Calculated properties

r²SCAN run on HfZrAsP (P-6m2, #187), (11-20) surface, 3.7 Å thin film finished: average nearest-neighbour interatomic distance = 2.546 Å, slab thickness between the outermost nuclei = 2.712 Å, shortest interatomic distance = 2.504 Å
HSE06 run on rubidium scandium telluride RbScTe2 (R-3m, #166), (11-20) surface, 6.4 Å thin film finished: average nearest-neighbour interatomic distance = 3.029 Å, slab thickness between the outermost nuclei = 5.414 Å, shortest interatomic distance = 2.754 Å
r²SCAN run on lanthanum platinum germanide LaPtGe3 (I4mm, #107), (100) surface, 4.5 Å thin film finished: average nearest-neighbour interatomic distance = 2.645 Å, slab thickness between the outermost nuclei = 2.918 Å, shortest interatomic distance = 2.481 Å
PBEsol run on Gd-Hg compound GdHg, (110) thin film, thickness ~13 Å, Lu replacing the outermost Gd atoms finished: average nearest-neighbour interatomic distance = 3.109 Å, vertical height h between the lowest and highest atoms = 10.28 Å, nearest-neighbour distance from a substitution site to the rest of the slab = 3.026 Å
HSE06 run on Ca4BiTe2Br (I4/mmm, #139), (100) surface, 6.3 Å thin film finished: average nearest-neighbour interatomic distance = 3.121 Å, slab thickness between the outermost nuclei = 4.052 Å, shortest interatomic distance = 3.077 Å
r²SCAN run on Ni-Cu-Zn compound Ni4Cu4Zn (I4/mmm, #139), (001) surface, 5.3 Å thin film finished: average nearest-neighbour interatomic distance = 2.444 Å, slab thickness between the outermost nuclei = 3.857 Å, shortest interatomic distance = 2.411 Å
r²SCAN run on NbNi (P4/mmm), (110) surface, 3.8 Å film finished: average nearest-neighbour interatomic distance = 2.433 Å, slab thickness between the outermost nuclei = 1.892 Å, shortest interatomic distance = 2.360 Å
r²SCAN run on Ti-Mo-Al compound Ti3Mo3Al2 (R32, #155), (10-10) surface, 10.2 Å thin film finished: average nearest-neighbour interatomic distance = 2.546 Å, slab thickness between the outermost nuclei = 8.834 Å, shortest interatomic distance = 2.450 Å
r2SCAN+rVV10 run on nickel tin selenide Ni5SnSe2 (I4/mmm, #139), atomically thin sheet, 1 layer thick finished: average nearest-neighbour interatomic distance = 2.382 Å, vertical height h between the lowest and highest atoms = 6.552 Å, unit-cell edge length a = 3.653 Å
HSE06 run on HfZrN2O (I4mm, #107), (100) surface, 8.0 Å thin film finished: average nearest-neighbour interatomic distance = 1.998 Å, slab thickness between the outermost nuclei = 5.995 Å, shortest interatomic distance = 1.944 Å
PBEsol run on Ti3Co5Al2 (P4/mmm), (110) surface, 8.2 Å film finished: average nearest-neighbour interatomic distance = 2.425 Å, slab thickness between the outermost nuclei = 6.388 Å, shortest interatomic distance = 2.326 Å
PBEsol run on V3W6Cr2, (110) film, about 8 Å thick (on the ordered crystal's own axes), with Fe for the outermost Cr finished: average nearest-neighbour interatomic distance = 2.519 Å, vertical height h between the lowest and highest atoms = 7.437 Å, nearest-neighbour distance from a substitution site to the rest of the slab = 2.400 Å
r2SCAN+D3(BJ) run on CaThI6 (C2/m), sheet, 1 layer finished: average nearest-neighbour interatomic distance = 3.076 Å, vertical height h between the lowest and highest atoms = 4.328 Å, unit-cell edge length a = 8.907 Å, lattice parameter b = 12.36 Å
PBEsol run on niobium chromium telluride NbCrTe5 (P21/m, #11), (010) surface, 9.6 Å thin film finished: average nearest-neighbour interatomic distance = 2.676 Å, slab thickness between the outermost nuclei = 8.091 Å, shortest interatomic distance = 2.553 Å
HSE06 run on TaAsO5 (P4/n), (100) surface, 13.3 Å film finished: average nearest-neighbour interatomic distance = 1.718 Å, slab thickness between the outermost nuclei = 13.14 Å, shortest interatomic distance = 1.598 Å
r²SCAN run on magnesium nickel arsenide MgNi4As2 (P42/mnm, #136), (001) surface, 5.5 Å thin film finished: average nearest-neighbour interatomic distance = 2.342 Å, slab thickness between the outermost nuclei = 3.923 Å, shortest interatomic distance = 2.247 Å
r²SCAN run on Y-Sc-Ir compound Y3ScIr4 (P4/mmm, #123), (110) surface, 11.6 Å thin film finished: average nearest-neighbour interatomic distance = 2.818 Å, slab thickness between the outermost nuclei = 9.823 Å, shortest interatomic distance = 2.656 Å
HSE06 run on beryllium cadmium telluride BeCd4Te5 (Imm2, #44), (100) surface, 8.9 Å thin film finished: average nearest-neighbour interatomic distance = 2.641 Å, slab thickness between the outermost nuclei = 7.499 Å, shortest interatomic distance = 2.381 Å
HSE06 run on MgHgS2 (Pna21), (010) surface, 12.2 Å film finished: average nearest-neighbour interatomic distance = 2.435 Å, slab thickness between the outermost nuclei = 10.57 Å, shortest interatomic distance = 2.358 Å
HSE06+D3 run on gallium selenide GaSe2 (P-1, #2), atomically thin sheet, number of layers: 2 finished: average nearest-neighbour interatomic distance = 2.378 Å, vertical height h between the lowest and highest atoms = 8.351 Å, mean interlayer d-spacing = 5.426 Å
r²SCAN run on Pt-Cu-Zn compound PtCuZn3 (C2/c, #15), (001) surface, 6.5 Å thin film finished: average nearest-neighbour interatomic distance = 2.595 Å, slab thickness between the outermost nuclei = 4.713 Å, shortest interatomic distance = 2.544 Å
PBEsol run on ordered In0.5Ga0.5Te (I4/mcm, #140), (101) surface, 5.2 Å thin film finished: average nearest-neighbour interatomic distance = 2.763 Å, slab thickness between the outermost nuclei = 3.315 Å, shortest interatomic distance = 2.636 Å
PBEsol run on ordered GaP0.5As0.5, (0001) thin film, thickness ~13 Å, In replacing the outermost Ga atoms finished: average nearest-neighbour interatomic distance = 2.414 Å, vertical height h between the lowest and highest atoms = 11.27 Å, nearest-neighbour distance from a substitution site to the rest of the slab = 2.530 Å
PBEsol run on Ti-Ni compound Ti3Ni, (001) thin film, thickness ~8 Å, Pt replacing the outermost Ni atoms finished: average nearest-neighbour interatomic distance = 2.539 Å, vertical height h between the lowest and highest atoms = 6.218 Å, nearest-neighbour distance from a substitution site to the rest of the slab = 2.513 Å